First-principles data

compound	symmetry	method	result
La₄Sb₃	I4̄3d	r2SCAN+rVV10	occupation n_5d per La atom 2.2; EF-referenced center of mass of the occupied La 5d partial DOS -2.05 eV; occupation n_4f per La atom 0.1; EF-referenced center of mass of the occupied La 4f partial DOS -1.72 eV; occupation n_5s per Sb atom 1.5; EF-referenced center of mass of the occupied Sb 5s partial DOS -9.27 eV
Ag₂GaZn	P4/mmm	r²SCAN	occupation n_4p per Ga atom 2.6; EF-referenced center of mass of the occupied Ga 4p partial DOS -3.82 eV
Ni₃Pd₂Se₈	C2/m	r²SCAN	occupation n_3d per Ni atom 8.6; EF-referenced center of mass of the occupied Ni 3d partial DOS -2.59 eV; occupation n_4d per Pd atom 9.0; EF-referenced center of mass of the occupied Pd 4d partial DOS -3.23 eV; occupation n_4p per Se atom 4.3; EF-referenced center of mass of the occupied Se 4p partial DOS -3.82 eV
Cu₂La₃Sn₇	Cmmm	r²SCAN	occupation n_5d per La atom 2.3; EF-referenced center of mass of the occupied La 5d partial DOS -2.59 eV; occupation n_4f per La atom 0.2; EF-referenced center of mass of the occupied La 4f partial DOS -1.46 eV; occupation n_3d per Cu atom 9.7; EF-referenced center of mass of the occupied Cu 3d partial DOS -3.86 eV
C₂In₂Nb₃Ti	P3m1	r²SCAN	occupation n_5p per In atom 2.2; EF-referenced center of mass of the occupied In 5p partial DOS -3.26 eV; occupation n_2p per C atom 3.2; EF-referenced center of mass of the occupied C 2p partial DOS -4.45 eV
Ni₂RaS₄	P2₁/m	r²SCAN	occupation n_3d per Ni atom 8.7; Ni 3d-band center vs. VBM (occupied states) -1.46 eV; occupation n_3p per S atom 4.7; S 3p-band center vs. VBM (occupied states) -3.58 eV
BaBeN₃Pu	P2₁/m	r²SCAN	occupation n_5p per Ba atom 5.9; EF-referenced center of mass of the occupied Ba 5p partial DOS -13.03 eV; occupation n_6d per Pu atom 1.7; EF-referenced center of mass of the occupied Pu 6d partial DOS -3.40 eV; occupation n_5f per Pu atom 4.9; EF-referenced center of mass of the occupied Pu 5f partial DOS -1.61 eV
BrClHg₂S	C2/m	r2SCAN+rVV10	occupation n_3p per Cl atom 5.7; Cl 3p-band center vs. VBM (occupied states) -1.91 eV
Ba2Ag2NiO2Se2	I4/mmm	r²SCAN	occupation n_4d per Ag atom 9.9; Ag 4d-band center vs. VBM (occupied states) -3.80 eV; occupation n_5p per Ba atom 5.9; Ba 5p-band center vs. VBM (occupied states) -11.64 eV; occupation n_3d per Ni atom 8.3; Ni 3d-band center vs. VBM (occupied states) -2.47 eV
GaIrTi₆	Pm3̄	r²SCAN	occupation n_3d per Ti atom 2.9; EF-referenced center of mass of the occupied Ti 3d partial DOS -1.52 eV; occupation n_5d per Ir atom 7.9; EF-referenced center of mass of the occupied Ir 5d partial DOS -3.23 eV; occupation n_4s per Ga atom 1.2; EF-referenced center of mass of the occupied Ga 4s partial DOS -7.14 eV
AlBFe₂O₅	Pbam	r2SCAN+U	occupation n_3d per Fe atom 6.2; Fe 3d-band center vs. VBM (occupied states) -3.93 eV; occupation n_3p per Al atom 0.7; Al 3p-band center vs. VBM (occupied states) -6.47 eV; occupation n_2p per B atom 1.0; B 2p-band center vs. VBM (occupied states) -7.14 eV
C₁₂H₁₃CuN₃O₈	P1̄	r2SCAN+rVV10	occupation n_2p per C atom 2.6; C 2p-band center vs. VBM (occupied states) -4.73 eV; occupation n_2p per O atom 4.7; O 2p-band center vs. VBM (occupied states) -3.73 eV
CrO₆TiY₂	P2₁/c	r2SCAN+U	occupation n_2p per O atom 5.0; O 2p-band center vs. VBM (occupied states) -4.96 eV
Re3Te4Cl	P-1	r2SCAN+rVV10	occupation n_3p per Cl atom 5.5; Cl 3p-band center vs. VBM (occupied states) -3.24 eV
EuLiLuS₃	C2/m	r²SCAN	occupation n_3p per S atom 4.8; EF-referenced center of mass of the occupied S 3p partial DOS -4.07 eV
BaNp6F25	R-3m	r2SCAN+U	occupation n_5p per Ba atom 6.0; EF-referenced center of mass of the occupied Ba 5p partial DOS -13.02 eV; occupation n_6d per Np atom 1.1; EF-referenced center of mass of the occupied Np 6d partial DOS -6.55 eV; occupation n_5f per Np atom 3.6; EF-referenced center of mass of the occupied Np 5f partial DOS -2.38 eV
As₄Pd₄Ti₂Zr	Pm	r²SCAN	occupation n_4d per Zr atom 3.1; EF-referenced center of mass of the occupied Zr 4d partial DOS -2.90 eV; occupation n_3d per Ti atom 2.9; EF-referenced center of mass of the occupied Ti 3d partial DOS -2.23 eV; occupation n_4d per Pd atom 9.2; EF-referenced center of mass of the occupied Pd 4d partial DOS -3.73 eV
Ba₂CeO₆Ta	C2/m	r2SCAN+U	occupation n_5d per Ta atom 2.3; Ta 5d-band center vs. VBM (occupied states) -6.02 eV; occupation n_2p per O atom 5.0; O 2p-band center vs. VBM (occupied states) -4.56 eV
C₉H₂₄CoNP₂S	P1̄	r2SCAN+rVV10	occupation n_2p per N atom 3.7; N 2p-band center vs. VBM (occupied states) -4.81 eV; occupation n_1s per H atom 0.6; H 1s-band center vs. VBM (occupied states) -5.58 eV; occupation n_3d per Co atom 7.7; Co 3d-band center vs. VBM (occupied states) -0.99 eV
TaIrSi	Pnma	r²SCAN	occupation n_5d per Ta atom 4.1; EF-referenced center of mass of the occupied Ta 5d partial DOS -3.12 eV; occupation n_5d per Ir atom 8.0; EF-referenced center of mass of the occupied Ir 5d partial DOS -4.07 eV; occupation n_3p per Si atom 2.9; EF-referenced center of mass of the occupied Si 3p partial DOS -4.98 eV
AuCs₂F₆K	Fm3̄m	r²SCAN	occupation n_2p per F atom 5.7; F 2p-band center vs. VBM (occupied states) -3.01 eV
Fe2IrSi	F-43m	r²SCAN	occupation n_3d per Fe atom 6.8; EF-referenced center of mass of the occupied Fe 3d partial DOS -2.79 eV; occupation n_5d per Ir atom 8.2; EF-referenced center of mass of the occupied Ir 5d partial DOS -4.08 eV; occupation n_3p per Si atom 3.1; EF-referenced center of mass of the occupied Si 3p partial DOS -5.29 eV
Y4PtTeS2	P2/m	r²SCAN	occupation n_5p per Te atom 4.5; EF-referenced center of mass of the occupied Te 5p partial DOS -4.17 eV; occupation n_3p per S atom 4.7; EF-referenced center of mass of the occupied S 3p partial DOS -5.04 eV
O₁₃Sc₂Se₅	P1̄	r2SCAN+rVV10	occupation n_3d per Sc atom 1.1; Sc 3d-band center vs. VBM (occupied states) -3.39 eV; occupation n_4p per Se atom 2.0; Se 4p-band center vs. VBM (occupied states) -4.98 eV; occupation n_2p per O atom 4.8; O 2p-band center vs. VBM (occupied states) -2.90 eV